α-cristobalite SiO2(101) with 4.9 single silanols per nm², band of the Si-O stretch of O bonded to Hf and Si (mixed with the Hf-O stretch of O bonded to Hf and Si; one mode per cell) at the reacting site after the step Hf-O-H* + ZrCl4 → Hf-O-ZrCl3* + HCl (earlier: HfCl4 binds at O-H and loses Cl as HCl, then H2O replaces the grafted group's Cl with OH, releasing HCl (three times)), 1.6 nm² cell by r2SCAN+rVV10 (remark: the product may have lower forms) → bond length averaged over the stretching bonds 1.618 angstrom, Cartesian spring constant between the bonded atoms along the internuclear axis 24.5 eV/Å², relative contribution of the named vibration to the band 53 %
clean monoclinic HfO₂(1̄11) surface, band of the antisymmetric C-H stretch of CH3 bonded to N (the higher in wavenumber of 2 such; one mode per cell) at the reacting site after the step SiMe3(NMe2) → SiMe3* + NMe2*, supercell cross-section 1.3 nm² by r2SCAN+rVV10 (remark: the product may have lower forms) → bond length averaged over the stretching bonds 1.094 angstrom, Cartesian spring constant between the bonded atoms along the internuclear axis 29.3 eV/Å²
otherwise H-terminated Si(001)-2×1, band of the Si-Si stretch of SiH3 bonded to Si (mixed with the motion of the slab's own bonds; one mode per cell) at the reacting site after the step Si2H6(g) → SiH3* + SiH3* (at neighbouring atoms of two dimers in one row (bare Si and bare Ge)), supercell cross-section 2.4 nm² by rev-vdW-DF2 (remark: the product may have lower forms) → bond length averaged over the stretching bonds 2.359 angstrom
β-Si₃N₄(0001) with NH₂ and NH coverages of 6.0 and 6.0 nm⁻², band of the antisymmetric N-C stretch of CH3 bonded to N (mixed with the skeletal bend at Si bonded to two C and two N; one mode per cell) at the reacting site after the step N-H* + SiMe2(NMe2)2 → N-SiMe2(NMe2)* + HNMe2, supercell cross-section 1.5 nm² by r2SCAN+rVV10 (remark: the product may have lower forms) → bond length averaged over the stretching bonds 1.452 angstrom, Cartesian spring constant between the bonded atoms along the internuclear axis 20.7 eV/Å², relative contribution of the named vibration to the band 59 %
zinc-blende ZnS(110), with one H2S for each top Zn, a third of them split into SH and H, band of the S-H stretch of SH2 bonded to Zn (mixed with the S-H stretch of SH bonded to Zn; the highest in wavenumber of 6 such; one mode per cell), 1.2 nm² cell by DFT (PBEsol) → bond length averaged over the stretching bonds 1.360 angstrom
hydroxylated α-Al2O3(0001), with 15.3 bridging OH per nm², band of the O-H stretch of hydrogen-bonded OH bonded to two Al (2 modes per cell) at the reacting site before the step O-H* + MoCl5 → O-MoCl4* + HCl, 1.4 nm² cell by r2SCAN+rVV10 → bond length averaged over the stretching bonds 0.973 angstrom, Cartesian spring constant between the bonded atoms along the internuclear axis 43.7 eV/Å², hydrogen-bonded H···O separation 2.08 angstrom
otherwise H-terminated Ge(110), band of the antisymmetric Si-H stretch of SiH3 bonded to Si (one mode per cell) at the reacting site after the step Si2H6(g) → Si2H5* + H* (at two bonded surface atoms (bare Ge and bare Ge)), supercell cross-section 1.4 nm² by r2SCAN+rVV10 (remark: the product may have lower forms) → bond length averaged over the stretching bonds 1.483 angstrom, Cartesian spring constant between the bonded atoms along the internuclear axis 16.8 eV/Å²
bare AlN(10-10), band of the C-H stretch of CH3 bonded to Al and Si (one mode per cell) at the reacting site after the step SiMe3(NMe2) → SiMe3* + NMe2*, 0.9 nm² cell by DFT (PBEsol) (remark: the product may have lower forms) → bond length averaged over the stretching bonds 1.107 angstrom